{"compound": "MoSeTe", "space_group": "No. 160", "method": "hybrid DFT (HSE06)", "calculated band gap [eV]": 1.1}
{"compound": "BiGeSbTe₄", "space_group": "No. 11", "system": "nanosheet, number of layers: 2", "method": "HSE06@PBE", "calculated band gap [eV]": 0.8, "measured": "bulk BiGeSbTe4 (trigonal, R-3m): band gap = 0.2 eV"}